Calculated properties

Compound; Space group; Functional; Cell volume per atom [Å3/atom]
triclinic Cs6RbSiAs7S15; P1, no. 1; r2SCAN+rVV10; 32